When a Ga atom (bonded to 4 O at 1.84 to 1.90 Å) in amorphous InGaZnO4 of low density (4.75 g/cm³) (defect-free, quenched sample 5) is calculated with r2SCAN (remark: such values missed their lab check; a learned potential made the glass), the ⁷¹Ga NMR quadrupolar coupling parameter C_Q is 22.7 MHz and the asymmetry η_Q of the quadrupole coupling tensor is 0.52.